Computed values

Formula	Symmetry	Case	Theory	Remark	Result
zinc-blende ZnS(110), with one H2S for each top Zn, a third of them split into SH and H	-	band of the less bonded S-H stretch of hydrogen-bonded SH2 bonded to Zn (one mode per cell), 1.2 nm² cell	rev-vdW-DF2	-	mean bond length ⟨r⟩ of the stretching bonds 1.378 Å
Ru(CH3)Cp(CO)2 adsorbed on Ru(0001) precovered with 7.5 CO per nm²	-	slab area 1.59 × 10⁻¹⁴ cm² per cell	rev-vdW-DF2	-	net Bader charge of the adsorbate -0.51 e; adsorbate-induced work function change -0.76 eV; highest harmonic vibrational frequency of the adsorbate 3166 cm^-1
unsupported (010) nanosheet comprising 6 cationic layers of orthorhombic Pca21-Hf<sub>0.5</sub>Zr<sub>0.5</sub>O<sub>2</sub>	-	polar axis c, Hf and Zr in alternate planes, 2×1 cell, bare, doped with 1 Si for Hf per 53 Å² cell, dopants in the middle layers	r2SCAN+rVV10	not checked against measurements	mean change on doping in the bond vectors of cation layer 1, counted from the surface, mean of both faces 0.11 Å; mean change on doping in the bond vectors of cation layer 2, counted from the surface, mean of both faces 0.23 Å; mean change on doping in the bond vectors of cation layer 3, counted from the surface, mean of both faces 0.44 Å
RuTi intermetallic	No. 221	vacancy-mediated migration of tin, substitutional on the Ti site, paired with V_Ti	RPBE on r2SCAN geometries	the same calculation in r2SCAN missed its lab check; an upper bound	extrinsic diffusion activation energy (fixed vacancy concentration) 2.39 eV
amorphous In2O3	-	O atom (neighbours In at 2.13 Å (which has 5 O), In at 2.15 Å (6 O), In at 2.25 Å (5 O), In at 2.35 Å (6 O); 2.44 Å from the defect) at an O vacancy holding one H (charge +1; as H on metal; the missing O was bonded to 4 In; nearest metals In at 2.3 Å, In at 2.4 Å, In at 2.5 Å, In at 2.6 Å and In at 3.5 Å)	LAK on r2SCAN geometries	such values missed their lab check; a learned potential made the glass	electric quadrupole coupling constant C_Q of the O-17 nucleus 2.26 MHz; η<sub>Q</sub> 0.65
β-Si<sub>3</sub>N<sub>4</sub>(0001) surface with 6.0 NH<sub>2</sub> and 6.0 NH groups per nm²	-	etch step (*N)2(*NH)SiF + HF(g) + H2O(g) → (*N)2SiF2···*NH2 + H2O(g) (HF adding across the Si-N back bond (to *NH), with H2O as the proton's relay), periodic surface cell, 1.50 nm² in area	transition-state theory on r2SCAN+rVV10	this method missed its lab check on barriers; a lower path may exist	log10 of the rate constant (s⁻¹) from the adsorbed state at 25 °C -11.1; log10 of the rate constant (s⁻¹) from the adsorbed state at 250 °C -1.0; log10 of the rate constant (s⁻¹) from the adsorbed state at 600 °C 4.3
amorphous Ga-Zn oxide (Ga:Zn = 2:1)	-	O atom (neighbours Ga at 1.84 Å (which has 4 O), Ga at 1.84 Å (5 O), Zn at 2.05 Å (4 O)), defect-free, quenched sample 5, 1 eV broadening, energy scale calibrated to ZnO's measured peak	LAK with a full core hole on r2SCAN geometries	such values missed their lab check; a learned potential made the glass	O K-edge XANES onset energy at σ = 0.25 Mb 532.34 eV; absorption-weighted mean photon energy ⟨E⟩ at the O K edge from 528 to 548 eV 538.67 eV; O K-edge XANES peak energy (peak 1 of 2) 534.9 eV; energy of the 2nd of 2 peaks in the O K-edge XANES 537.8 eV
hydroxylated α-Al2O3(1-102), with 4.1 terminal OH and 4.1 bridging OH per nm²	-	band of the bend of OH bonded to Al and Hf (the lower in wavenumber of 2 such; one mode per cell) at the reacting site after the step O-H* + HfCl4 → O-HfCl3* + HCl, 1.2 nm² cell	rev-vdW-DF2	not checked against measurements; the product may have lower forms	I<sub>IR</sub> per cell (E ⊥ surface) 48 km/mol
single Cr adatom at a close-packed step of W(110)	-	-	RPBE	functionals disagree on its spin	E(step foot) − E(terrace) -0.384 eV
near-interface V_O, SiO<sub>2</sub> on the polar faces of Al<sub>0.25</sub>Ga<sub>0.75</sub>N	-	a-SiO<sub>2</sub>, 2.6 Å from interface 1 on metal-polar Al<sub>0.25</sub>Ga<sub>0.75</sub>N(0001), site with 2 Si neighbours	HSE	one site in one model; this method missed its lab check	U_eff (q = +1) -0.97 eV
α-As<sub>2</sub>Se<sub>3</sub>	-	lithium substitutional on arsenic (Li<sub>As</sub>), 4e Wyckoff site, 3 Se neighbours, mean distance 2.42 Å	DD-RSH-CAM	-	charge-state transition level (2+/0) referenced to the VBM 0.61 eV; charge-state transition level (2+/0) under the CBM 1.55 eV; charge-state transition level (0/2-) referenced to the VBM 1.29 eV; charge-state transition level (0/2-) under the CBM 0.87 eV
interstitial S in the Pd(111) subsurface	-	1.7 sulfur atoms per nm², in the most stable of the sites lying 2.15 to 4.3 Å under the surface	BEEF-vdW on rescaled rev-vdW-DF2 geometries	the same calculation in rev-vdW-DF2 missed its lab check on pure metals	E<sub>abs</sub>(S) relative to gas-phase H<sub>2</sub>S minus H<sub>2</sub> (negative = energetically favorable) 0.17 eV; relative energy vs. surface S 1.75 eV
dissociation of adsorbed CO<sub>2</sub> into adsorbed CO and O on Ir(100)	-	-	rev-vdW-DF2	not checked against measurements	reaction energy relative to isolated adsorbed species, without coadsorbate interactions -0.86 eV
(001)-oriented polar orthorhombic ZrO<sub>2</sub> (space group Pca2_1) between short-circuited (110)-oriented molybdenum electrodes	-	8 cation planes thick, bcc Mo strained to fit the film, abrupt single-domain model, polarization counted from cubic fluorite, with 1/2 O added for each outermost cation at its top interface, polarized away from the top interface	r2SCAN+rVV10	not checked against measurements	normalized out-of-plane polarization P/P<sub>bulk</sub> in the middle of the film 102 %
non-crystalline In–Ga–Zn oxide with [In]:[Ga]:[Zn] = 1:3:2	-	O atom (bonded to 1 Ga and 2 Zn; 2.34 Å from the defect) at interstitial H (charge -1; as H on metal; nearest metals Zn at 1.6 Å, Ga at 1.9 Å, Ga at 2.7 Å, Zn at 2.7 Å and Zn at 3.6 Å)	HSE06 on r2SCAN geometries	such values missed their lab check; a learned potential made the glass; usually not the lowest form at this charge	electric quadrupole coupling constant C_Q of the O-17 nucleus 5.67 MHz
one bromine atom replacing a host atom 1.7 Å beneath the (100) face of ferromagnetic nickel	-	off-site relaxation of Br	rev-vdW-DF2	metastable, as the impurity lies over 1 eV lower away from the site	height h of Br above the top atoms of the bare surface -0.69 Å; Br displacement from the ideal lattice site 1.00 Å; Br–Ni nearest-neighbour distance 2.26 Å; q<sub>Bader</sub>(Br) -0.29 e; slab magnetic moment change -1.9 Bohr magnetons; maximum host-atom displacement 0.41 Å